{"compound": "silicon-I", "system": "P(Si) center, substitution level 1/54", "method": "r²SCAN", "remark": "doubtful: it includes the strain energy of another functional's geometry", "substitution energy E_sub [eV]": 0.28}
{"compound": "AlB2-type molybdenum diboride", "system": "C(B) center, substitution level 1/16", "method": "GGA-PBEsol", "substitution energy E_sub [eV]": 2.03}
{"compound": "GaAlSb2", "space_group": "R3m", "system": "Zn substituting for Ga, 1 in 7", "method": "PET-OMat-S (machine-learned potential)", "substitution energy E_sub [eV]": 0.28}
{"compound": "zinc-blende BP", "space_group": "F-43m", "system": "Zn substituting for B, 1 in 27", "method": "r²SCAN", "remark": "doubtful", "substitution energy E_sub [eV]": 3.10}
{"compound": "Si4CGe3", "space_group": "No. 38", "system": "Sb(Ge) center (site 2 of 2), substitution level 1/12", "method": "optB88-vdW", "remark": "doubtful: it includes the strain energy of another functional's geometry", "substitution energy E_sub [eV]": 0.83}
{"compound": "NaMo3Se3", "space_group": "No. 176", "system": "Li(Na) center, substitution level 1/4", "method": "GGA-PBE", "substitution energy E_sub [eV]": 0.26}
{"compound": "ZrSnS4", "space_group": "No. 164", "system": "Ti(Zr) center, substitution level 1/4", "method": "DFT-LDA", "substitution energy E_sub [eV]": 0.97}
{"compound": "HfReS2Se2", "space_group": "No. 187", "system": "Br(Se) center, +2.4% biaxial strain in the (0001) plane (indexed on the ordered cell), 1 in 8", "method": "rev-vdW-DF2", "substitution energy E_sub [eV]": -0.63}
{"compound": "InGa2AsSb2", "space_group": "I-4m2", "system": "Hf substituting for In, 1 in 5", "method": "rSCAN", "remark": "doubtful: it includes the strain energy of another functional's geometry", "substitution energy E_sub [eV]": 0.96}
{"compound": "Sc2GaN3", "space_group": "No. 164", "system": "In(Sc) center, substitution level 1/8", "method": "MACE-MPA-0 (machine-learned potential)", "substitution energy E_sub [eV]": 4.56}
{"compound": "GeSb2Te4", "space_group": "R-3m", "system": "Cd substituting for Sb, 1 in 8", "method": "DFT-LDA", "substitution energy E_sub [eV]": -0.29}
{"compound": "Ge3SSeTe", "space_group": "No. 8", "system": "Sb(Se) center, substitution level 1/4", "method": "r²SCAN+rVV10", "remark": "doubtful: it includes the strain energy of another functional's geometry", "substitution energy E_sub [eV]": 1.06}